Calculated properties

Task: estimate the r2SCAN+rVV10 result for PdTe2O5 [#15].
Answer: vibrational free energy at 50 K 61 meV/atom, vibrational free energy at 100 K 58 meV/atom, vibrational free energy at 200 K 46 meV/atom, vibrational free energy at 298 K 26 meV/atom, vibrational free energy at 600 K -73 meV/atom and vibrational free energy at 1000 K -260 meV/atom

Q: What does r2SCAN+rVV10 give for CuMn2InSe4 [#121]?
A: The vibrational free energy at 50 K is 26 meV/atom, the vibrational free energy at 100 K is 20 meV/atom, the vibrational free energy at 200 K is -3 meV/atom, the vibrational free energy at 298 K is -38 meV/atom, the vibrational free energy at 600 K is -188 meV/atom and the vibrational free energy at 1000 K is -446 meV/atom.

Q: What does r2SCAN give for Ba3Sc2O5F2 [I4/mmm]?
A: The vibrational free energy at 50 K is 48 meV/atom, the vibrational free energy at 100 K is 45 meV/atom, the vibrational free energy at 200 K is 31 meV/atom, the vibrational free energy at 298 K is 8 meV/atom, the vibrational free energy at 600 K is -103 meV/atom and the vibrational free energy at 1000 K is -307 meV/atom.

Q: What does r2SCAN give for B2AsP [#122]?
A: The vibrational free energy at 50 K is 92 meV/atom, the vibrational free energy at 100 K is 91 meV/atom, the vibrational free energy at 200 K is 87 meV/atom, the vibrational free energy at 298 K is 77 meV/atom, the vibrational free energy at 600 K is 16 meV/atom and the vibrational free energy at 1000 K is -118 meV/atom.